First-principles data

* Immm RbO(011) on Fm-3m GeTe(110), fit 2: r²SCAN+rVV10 with HSE06 band edges valence-band offset (RbO minus GeTe) -0.458 eV, conduction-band offset (RbO minus GeTe) 2.76 eV
* MAX-phase Zr₂InN(0001) on hexagonal NdGa₂(101̄1): r²SCAN+rVV10 work of separation (WoS) 3.11 J m⁻², minimum distance across the interface d_min 2.77 Å, work function difference (Zr₂InN minus NdGa₂) 0.642 eV
* junction between Al₀.₉₃₇₅Ga₀.₀₆₂₅P and Al₀.₃₇₅Ga₀.₆₂₅P, strained to GaP (001): HSE06 + spin-orbit coupling conduction-band offset (Al₀.₃₇₅Ga₀.₆₂₅P minus Al₀.₉₃₇₅Ga₀.₀₆₂₅P) 0.350 eV, valence-band offset (Al₀.₉₃₇₅Ga₀.₀₆₂₅P minus Al₀.₃₇₅Ga₀.₆₂₅P) -0.338 eV, calculated band gap Eg of Al₀.₉₃₇₅Ga₀.₀₆₂₅P 2.20 eV, calculated band gap Eg of Al₀.₃₇₅Ga₀.₆₂₅P 2.21 eV
* 1L-GaGeTe/1L-InSe: r²SCAN+rVV10 with HSE06 band edges (remark: this method failed a lab check: barrier for holes) valence-band offset (InSe minus GaGeTe) -1.06 eV
* tetragonal MoSi₂(001) on hexagonal Ti₃Se₄(101̄0), coincidence cell 2: r²SCAN+rVV10 minimum distance across the interface d_min 2.41 Å, work function difference (MoSi₂ minus Ti₃Se₄) 0.966 eV
* Cu₃Au(111)/TiO₂(101) (anatase structure): r²SCAN+rVV10 with HSE06 band edges electron injection barrier 0.207 eV
* P63/mmc C(0001) on P212121 GeF2(011): r²SCAN+rVV10 (remark: this method failed a lab check: work of separation) work of separation (WoS) 0.272 J m⁻²
* rhombohedral BaTiO₃(112̄0) on L-Mg₂NF(001): r²SCAN+rVV10 work of separation (WoS) 0.797 J m⁻², minimum distance across the interface d_min 1.98 Å, interface dipole -0.149 eV
* fcc Cu(110) on cubic Tl₂PtCl₆(110), coincidence cell 3: r²SCAN+rVV10 (remark: this method failed a lab check: work of separation) work of separation (WoS) 1.13 J m⁻²
* hexagonal Re(0001) on orthorhombic Sr₃GeO(100): r²SCAN+rVV10 minimum distance across the interface d_min 2.62 Å, interface dipole 3.04 eV
* tetragonal MgF₂(100) on tetragonal InGaP₂(001) [zincblende (100)]: r²SCAN+rVV10 work of separation (WoS) 0.213 J m⁻², minimum distance across the interface d_min 2.26 Å, interface dipole -0.258 eV
* tetragonal YSi₂(001) on rhombohedral RbTmO₂(0001): r²SCAN+rVV10 (remark: this method failed a lab check: work of separation) work of separation (WoS) 0.380 J m⁻²
* pyrochlore Lu₂Sn₂O₇(110) on cubic Ge(110): r²SCAN+rVV10 work of separation (WoS) 1.20 J m⁻², minimum distance across the interface d_min 1.83 Å, interface dipole -0.761 eV
* Fm-3m Cu(100) on Cmce Ba5Sb4(100): r²SCAN+rVV10 (remark: this method failed a lab check: work of separation) work of separation (WoS) 1.64 J m⁻²
* Au(001)/SiO₂(001) (α-cristobalite structure): r²SCAN+rVV10 with HSE06 band edges electron injection barrier 3.72 eV; vs experiment: Au on SiO2: Schottky barrier for electrons = 4.1 eV (metal Fermi level to SiO2 conduction band edge, MOS structure)
* tetragonal KrF₂(112) on cubic TiPtGe(110): r²SCAN+rVV10 work of separation (WoS) 5.80 J m⁻², minimum distance across the interface d_min 1.79 Å, interface dipole 1.76 eV
* rhombohedral CuAlO₂(011̄2) with a cubic AlAs(110) overlayer: r²SCAN+rVV10 with HSE06 band edges valence-band offset (AlAs minus CuAlO₂) 0.904 eV, conduction-band offset (AlAs minus CuAlO₂) -0.613 eV
* fcc Au(111) on trigonal BaSb₂O₆(101̄1): r²SCAN+rVV10 minimum distance across the interface d_min 2.24 Å, interface dipole 0.0988 eV
* 1L-CaFI/1L-BiClTe: r²SCAN+rVV10 binding energy between the layers 9.84 meV Å⁻², interlayer distance 3.85 Å, interface dipole -0.0681 eV
* α-Ta(110) on rhombohedral Bi₃Se₄(0001): r²SCAN+rVV10 work of separation (WoS) 3.39 J m⁻², minimum distance across the interface d_min 2.52 Å, work function difference (Ta minus Bi₃Se₄) 0.187 eV
* zircon-type TbPO₄(110) with a cubic GeTe(100) overlayer: r²SCAN+rVV10 with HSE06 band edges (remark: 4f levels left out) valence-band offset (GeTe minus TbPO₄) 4.42 eV, conduction-band offset (GeTe minus TbPO₄) -3.21 eV
* P4/mbm V3B2(201) on R-3c Zr3O(10-11): r²SCAN+rVV10 work of separation (WoS) 3.52 J m⁻², minimum distance across the interface d_min 2.25 Å, work function difference (V₃B₂ minus Zr₃O) 1.42 eV
* rhombohedral GeTe(112̄0) on monoclinic MgV₂O₆(001): r²SCAN+rVV10 work of separation (WoS) 0.278 J m⁻², minimum distance across the interface d_min 2.08 Å, interface dipole -0.342 eV
* I4/mmm ZrH2(112) on P6422 TaSi2(10-10): r²SCAN+rVV10 work of separation (WoS) 3.58 J m⁻², minimum distance across the interface d_min 1.93 Å, work function difference (ZrH₂ minus TaSi₂) -0.820 eV